| compound | space group | case | theory | remark | formation energy E_f [eV] |
|---|---|---|---|---|---|
| intermetallic YbPdBi | F-43m, #216 | neutral Pd_i defect, 24-atom cell, from the pure elements | HSE | doubtful: it includes the strain energy of another functional's geometry | -0.61 |